{"formula": "orthorhombic barium silicide", "sg": "Pnma", "case": "nickel-for-silicon substitution (site 2 of 3), site fraction 1/16", "xc": "DFT-HSE06", "calculated max. energy gap near E_F [eV]": 0.554, "calculated energy gap between occupied and unoccupied states [eV]": 0.000, "measured": "undoped BaSi2 (Pnma): band gap = 1.3 eV"}
{"formula": "H₂Ti₆O₁₃", "sg": "C2/m", "case": "neutral vacancy on the oxygen sublattice (site 4 of 7), supercell size: 42 atoms", "xc": "GAM", "total magnetization of the cell [μ_B]": 2, "maximum local spin moment [μ_B]": 0.593}
{"formula": "Ta₃Mo₂", "sg": "R-3m", "case": "neutral vacancy on the tantalum sublattice (next to 6 Mo and 8 Ta), Ta-rich case, periodic cell with 35 atoms", "xc": "r2SCAN-L", "remark": "doubtful: it includes the strain energy of another functional's geometry", "ΔE_f [eV]": 4.7}
{"formula": "H2MnP2O7", "sg": "C2/c", "xc": "PBEsol+DMFT", "maximum long-time d-shell magnetic moment in the paramagnetic phase [μ_B]": 4.870, "largest instantaneous d-electron local moment [μ_B]": 4.883}
{"formula": "(10-10) Mg₃NiIn₃Ge₂ surface", "sg": "P-62m", "case": "18.8 Å thick layer", "xc": "r2SCAN+rVV10", "surface energy [J m-2]": 0.8}
{"formula": "Pb₃CdSSe₃", "sg": "Imm2", "case": "atomically thin sheet, 2-layer", "xc": "DFT-HSE06", "calculated band gap [eV]": 1.4}
{"formula": "rock-salt ThC", "sg": "Fm-3m", "case": "(001) surface, 7.9 Å film", "xc": "DFT-r2SCAN", "work function Φ [eV]": 2.9}
{"formula": "Fe₂Co₃Ni₂", "case": "(100)-oriented film, ca. 8 Å thick, in the ordered crystal's own setting, outermost Fe sites occupied by Cu", "xc": "N12", "magnetization M [μB per atom]": 1.2}
{"formula": "BaBi₄O₆Cl₂", "sg": "I4/mmm", "case": "neutral vacancy on the bismuth sublattice (site 1 of 2), 26-atom supercell, elemental reference states", "xc": "vdW-DF2", "remark": "doubtful: it includes the strain energy of another functional's geometry", "ΔE_f [eV]": 3.4}
{"formula": "Ca6PdSb2", "sg": "P-62m", "case": "As substituting for Sb, 1 in 6", "xc": "DFT-PBEsol", "D(E) averaged from about 0.4 eV below to about 0.4 eV above E_F [states/eV per atom]": 0.592}
{"formula": "In₂Ga₂PAs₃", "sg": "Fmm2", "case": "neutral antisite arsenic on the phosphorus sublattice, 32-atom supercell, elemental reference states", "xc": "DFT-r2SCAN", "ΔE_f [eV]": 0.0}
{"formula": "Zr₈Pd₅Pt₃Sn₂Ge₂Si₄", "sg": "Cm", "xc": "DFT-HSE06", "ρ [g cm⁻³]": 8.338, "average nearest-neighbour interatomic distance [Å]": 2.620, "a-axis lattice constant [Å]": 15.08, "unit cell dimension b [Å]": 8.690, "lattice parameter c [Å]": 8.716, "interaxial angle β in the conventional cell [degrees]": 125.2}